{"formula": "Heusler VMn2Al", "sg": "Fm-3m, #225", "case": "Ga_Al defect, 1 of 8 replaced", "xc": "PBE", "remark": "doubtful", "ΔE_sub [eV]": 0.34}
{"formula": "Ge1 N4 Si2", "sg": "P21/m, #11", "case": "C_N defect (site 4 of 4), 1 of 16 replaced", "xc": "LDA", "remark": "doubtful", "ΔE_sub [eV]": 4.30}
{"formula": "S4 Se4 Sn3 Ti1", "sg": "P3m1, #156", "case": "Al_Sn defect (next to 6 Se), 1 of 9 replaced", "xc": "LDA", "remark": "doubtful: it includes the strain energy of another functional's geometry", "ΔE_sub [eV]": -0.88}
{"formula": "Heusler LiAg2In", "case": "Ga_Li defect, 1 of 8 replaced", "xc": "PBEsol", "ΔE_sub [eV]": 0.85}